Calculated properties

## dried non-crystalline SiO<sub>2</sub> featuring exposed, strained Si sites and free OH groups at an areal density of 1.4 nm⁻², MoCl5 adsorbed on a full inhibitor layer of aniline (bound by aniline → C6H6N* + H*; 1.4 per nm²), less one molecule per cell,, supercell area of 1.45 nm²
optB88-vdW//r²SCAN+rVV10 results
remark: not checked against measurements; one patch of a glass that a learned potential made; the slab has a lower form
molecular adsorption energy (negative if bound): -1.01 eV

## clean copper (111) surface, H2 adsorbed on a full inhibitor layer of 2,2,6,6-tetramethyl-3,5-heptanedione (enol) (bound by Hthd → C11H19O2* + ½ H2; 1.3 per nm²), supercell area of 1.48 nm²
optB88-vdW//r²SCAN+rVV10 results
remark: r2SCAN+rVV10 missed its lab check on layers' densities and losses
molecular adsorption energy (negative if bound): 0.02 eV

## bare TiN(100), methanethiol adsorbed, 1.16 nm² cell
rev-vdW-DF2//r²SCAN+rVV10 results
remark: not checked against measurements
molecular adsorption energy (negative if bound): -0.72 eV

## clean ruthenium (0001) surface, tetrakis(tert-butoxo)hafnium adsorbed on a full inhibitor layer of bis(dimethylamino)dimethylsilane (bound by SiMe2(NMe2)2 → SiC6H17N2* + ½ H2; 1.9 per nm²), supercell area of 1.57 nm²
rev-vdW-DF2//r²SCAN+rVV10 results
remark: not checked against measurements
molecular adsorption energy (negative if bound): -0.76 eV

## clean molybdenum (110) surface, tricarbonyl(trimethylenemethane)ruthenium adsorbed on a full inhibitor layer of butanal (bound by butanal → C4H7O* + ½ H2; 5.9 per nm²), less one molecule per cell,, supercell area of 1.54 nm²
optB88-vdW//r²SCAN+rVV10 results
remark: not checked against measurements
molecular adsorption energy (negative if bound): -0.48 eV

## a-HfO<sub>2</sub> with an OH site density of 6.7 sites/nm², H2 adsorbed on a full inhibitor layer of (dimethylamino)trimethylsilane (bound by SiMe3(NMe2) + H* → SiC3H9* + C2H7N; 2.5 per nm²), supercell area of 1.19 nm²
HSE06-D3(BJ)//r²SCAN+rVV10 results
remark: r2SCAN+rVV10 missed its lab check on layers' densities and losses; one patch of a glass that a learned potential made
molecular adsorption energy (negative if bound): -0.15 eV

## amorphous Ta2O5 with 4.7 OH per nm², tricarbonyl(trimethylenemethane)ruthenium adsorbed on a full inhibitor layer of acetylacetone (enol) (bound by Hacac + OH* → C5H7O2* + H2O; 3.1 per nm²), 1.27 nm² cell
r²SCAN+rVV10 results
remark: not checked against measurements; one patch of a glass that a learned potential made; the slab has a lower form
molecular adsorption energy (negative if bound): -0.72 eV

## amorphous Si<sub>3</sub>N<sub>4</sub> with surface densities of 4.3 NH<sub>2</sub> and 4.3 NH per nm², tetrakis(tert-butoxo)hafnium adsorbed on a full inhibitor layer of acetic acid (bound by AcOH + NH2* → C2H3O2* + NH3; 4.3 per nm²), supercell area of 1.16 nm²
ωB97M-V//r²SCAN+rVV10 results
remark: not checked against measurements; crowded by its periodic images; one patch of a glass that a learned potential made; the slab has a lower form
molecular adsorption energy (negative if bound): -1.13 eV

## clean tungsten (110) surface, bis(cyclopentadienyl)dimethylhafnium adsorbed on a full inhibitor layer of aniline (bound by aniline → C6H6N* + ½ H2; 2.0 per nm²), supercell area of 1.48 nm²
rev-vdW-DF2//r²SCAN+rVV10 results
remark: not checked against measurements
molecular adsorption energy (negative if bound): -0.83 eV

## Si(100)-(2×1):H with one H per dimer atom, (benzene)(1,3-cyclohexadiene)ruthenium adsorbed, supercell area of 1.18 nm²
optB88-vdW//r²SCAN+rVV10 results
remark: not checked against measurements
molecular adsorption energy (negative if bound): -0.74 eV

## clean Ge(100)-p(2×2) with buckled dimers, GeCl4 adsorbed, supercell area of 1.28 nm²
r²SCAN+rVV10 results
molecular adsorption energy (negative if bound): -0.47 eV

## clean platinum (111) surface, MoO2Cl2 adsorbed on a full inhibitor layer of butanethiol (bound by BuSH → C4H9S* + ½ H2; 5.4 per nm²), less one molecule per cell,, supercell area of 1.67 nm²
optB88-vdW//r²SCAN+rVV10 results
remark: not checked against measurements; it binds more strongly between the inhibitors; the adsorbed precursor is ionized, so this holds only at about one per cell
molecular adsorption energy (negative if bound): -1.28 eV